* an O vacancy with added 2 H near the interface of amorphous HfO2 on monolayer MoS2, 1.1 Å into the amorphous HfO2 from interface 1: HISS (remark: one site in one model; the defect moves or rebonds away from this site; a lower structure may be missing; not checked against measurements) E$_{b}$ relative to 2 free H atoms (positive if bound), at fixed charge q = +2 4.21 eV
* an O vacancy with added 2 H near the interface of amorphous La2O3 on amorphous SiO2, 1.6 Å into the amorphous SiO2 from interface 1: HISS (remark: one site in one model; the defect moves or rebonds away from this site; the passivant doesn't stay bonded at the defect; its depth differs with its charge; not checked against measurements) E$_{b}$ relative to 2 free H atoms (positive if bound), at fixed charge q = +2 4.79 eV
* complex of one oxygen vacancy and 2 hydrogen atoms near the interface of Si$_{4}$O$_{5}$N$_{2}$ on Si(001), 0.6 Å from interface 1 on the amorphous Si$_{4}$O$_{5}$N$_{2}$ side: HISS (remark: one site in one model; not checked against measurements) E$_{b}$ relative to 2 free H atoms (positive if bound), at fixed charge q = +2 4.82 eV, E$_{b}$ relative to 2 free H atoms (positive if bound), at fixed charge q = +1 5.01 eV, E$_{b}$ relative to 2 free H atoms (positive if bound), at fixed charge q = 0 6.64 eV, E$_{b}$(2 H), free-atom reference, positive if bound, E$_{F}$ at E$_{V}$(Si) 6.64 eV, E$_{b}$(2 H), free-atom reference, positive if bound, E$_{F}$ = E$_{VBM}$ + E$_{g}$/2 of Si 6.64 eV, E$_{b}$ relative to 2 isolated H atoms (E$_{b}$ > 0 if bound), E$_{F}$ at the conduction band minimum of Si 6.64 eV
* an O vacancy with added 2 H near the interface of HfO2 on Si(001), 2.7 Å into the amorphous HfO2 from interface 1, the upper (001) face of Si against HfO2: DFT-HSE06 (remark: one site in one model; a nearby site is lower; a lower state of another sort isn't counted; a lower structure may be missing; not checked against measurements) E$_{b}$ relative to 2 free H atoms (positive if bound), at fixed charge q = +2 4.93 eV, E$_{b}$(2 H), free-atom reference, positive if bound, E$_{F}$ = E$_{VBM}$ + E$_{g}$/2 of Si 4.93 eV, E$_{b}$ relative to 2 isolated H atoms (E$_{b}$ > 0 if bound), E$_{F}$ at the conduction band minimum of Si 5.28 eV
* oxygen vacancy with 2 incorporated hydrogen atoms near the interface of amorphous SiO$_{2}$ on amorphous InGaZnO$_{4}$, 6.3 Å from interface 2 on the amorphous InGaZnO$_{4}$ side: HISS (remark: one site in one model; an unsure charge correction; a lower structure may be missing; the passivant doesn't stay bonded at the defect; includes a wider rearrangement of the stack; its depth differs with its charge; not checked against measurements) binding energy against dissociation into 2 free H atoms (positive = bound), at E$_{F}$ = E$_{V}$ of amorphous InGaZnO$_{4}$ 11.79 eV, energy required to remove 2 H as free atoms, with E$_{F}$ at the mid-gap of amorphous InGaZnO$_{4}$ 8.24 eV
* complex of one oxygen vacancy and 2 hydrogen atoms near the interface of HfO$_{2}$ on Ge(001), a-HfO$_{2}$ region, 0.4 Å from interface 1 (top face of Ge(001) facing HfO$_{2}$): DFT-HSE06 (remark: one site in one model; includes a wider rearrangement of the stack; the carrier is trapped on other atoms nearby; not checked against measurements) E$_{b}$ relative to 2 free H atoms (positive if bound), at fixed charge q = +1 5.89 eV
* single oxygen vacancy with 2 extra H near the amorphous HfO$_{2}$/amorphous SiO$_{2}$ heterointerface (model 2), 1.0 Å from interface 1 on the amorphous HfO$_{2}$ side: DFT-r2SCAN (remark: one site in one model; a lower structure may be missing; not checked against measurements) E$_{b}$ relative to 2 free H atoms (positive if bound), at fixed charge q = +2 5.08 eV, energy required to remove 2 H as free atoms, with E$_{F}$ at the mid-gap of amorphous HfO$_{2}$ 5.08 eV
* Si vacancy with added 2 H near the interface of SiO2 on the polar faces of 4H-SiC, 0.7 Å from the SiO$_{2}$/4H-SiC(0001) Si-face interface (interface 1), on the 4H-SiC side: DFT-r2SCAN (remark: one site in one model; the defect moves or rebonds away from this site; includes a wider rearrangement of the stack; not checked against measurements) binding energy (positive if bound) relative to 2 free H atoms (Fermi level at mid-gap of 4H-SiC) 7.40 eV
* an O vacancy with added 2 H near the interface of Al2O3 on In0.5Ga0.5As(110), 0.3 Å into the amorphous Al2O3 from interface 1, the upper (110) face of In0.5Ga0.5As against Al2O3: DFT-HSE06 (remark: one site in one model; includes a wider rearrangement of the stack; not checked against measurements) E$_{b}$ relative to 2 free H atoms (positive if bound), at fixed charge q = 0 2.95 eV, energy gained on binding 2 isolated hydrogen atoms, Fermi level at the VBM of In$_{0.5}$Ga$_{0.5}$As 4.95 eV, E$_{bind}$ (positive = bound) referenced to 2 H atoms in vacuum, E$_{F}$ = (E$_{VBM}$ + E$_{CBM}$)/2 of In$_{0.5}$Ga$_{0.5}$As 4.43 eV, binding energy vs. 2 free H atoms (bound if > 0), Fermi energy at the conduction-band minimum of In$_{0.5}$Ga$_{0.5}$As 3.91 eV
* As vacancy complexed with 2 H near the Al$_{2}$O$_{3}$/Ga-terminated GaAs(001) heterointerface, interface 1 (cation-terminated upper (001) face of GaAs under Al$_{2}$O$_{3}$), 1.7 Å into GaAs: DFT-HSE06 (remark: one site in one model; the defect moves or rebonds away from this site; not checked against measurements) E$_{b}$ relative to 2 free H atoms (positive if bound), at fixed charge q = -2 5.53 eV, E$_{b}$ relative to 2 free H atoms (positive if bound), at fixed charge q = -3 4.67 eV
* complex of one nitrogen vacancy and 2 hydrogen atoms near the interface of Si$_{2}$N$_{2}$O on Si(001), 0.2 Å from interface 1 on the Si side: HISS (remark: one site in one model; the defect moves or rebonds away from this site; the passivant doesn't stay bonded at the defect; not checked against measurements) E$_{b}$ relative to 2 free H atoms (positive if bound), at fixed charge q = +1 5.20 eV, E$_{b}$(2 H), free-atom reference, positive if bound, E$_{F}$ at E$_{V}$(Si) 5.20 eV, E$_{b}$(2 H), free-atom reference, positive if bound, E$_{F}$ = E$_{VBM}$ + E$_{g}$/2 of Si 5.20 eV
* O vacancy with added 2 H near the interface of SiO2 on Si(001) (model 3), 1.8 Å from interface 1 on the amorphous SiO$_{2}$ side: HISS (remark: one site in one model; its depth differs with its charge; not checked against measurements) E$_{b}$ relative to 2 free H atoms (positive if bound), at fixed charge q = 0 5.35 eV, E$_{b}$(2 H), free-atom reference, positive if bound, E$_{F}$ at E$_{V}$(Si) 5.35 eV, E$_{b}$(2 H), free-atom reference, positive if bound, E$_{F}$ = E$_{VBM}$ + E$_{g}$/2 of Si 5.35 eV, E$_{b}$ relative to 2 isolated H atoms (E$_{b}$ > 0 if bound), E$_{F}$ at the conduction band minimum of Si 5.35 eV